{"compound": "bare tungsten(110)", "system": "bis(ethylbenzene)molybdenum adsorbed on a full inhibitor layer of (dimethylamino)trimethylsilane (bound by SiMe3(NMe2) → SiC5H14N* + ½ H2; 2.0 per nm²), lateral cell area: 1.48 nm²", "method": "r²SCAN+rVV10", "shortest H(molecule)–H(inhibitor) distance [angstrom]": 2.18, "vertical distance of the precursor's Mo above the undisturbed layer's highest heavy atom [angstrom]": 2.3, "net Bader charge on the adsorbed molecule [e]": 0.01}